Computed values

formula	system	functional	remark	core-level C 1s binding-energy shift (relative to C bonded to 3 H and N in gaseous Ta(NMe2)5) [eV]
non-crystalline SiO₂ carrying 4.1 OH per nm² of surface	C atom (in C10H31N5Ta; bonded to 3 H and N; one of 10 alike) of reacted Ta(NMe2)5 (turned into C10H31N5Ta (with H from the slab, on O)), surface coverage 0.69 nm⁻²	PBEsol ΔSCF on r2SCAN+rVV10 geometries	not checked against measurements; one small patch, and a learned potential made the glass; the surface is metastable, as it has a lower form; other products may be lower	-0.02